Simulation summary

compound & space group & method & remark & mixing enthalpy with respect to R3m SnGe$_{3}$Se$_{3}$Te and R3m PbGe$_{3}$Se$_{3}$Te [meV atom⁻¹] \\
\hline
PbSnGe$_{6}$Se$_{6}$Te$_{2}$ & Pm & MACE-MPA-0 (machine-learned potential) & doubtful: the reference from which the result counts may be unsound & 0.711 \\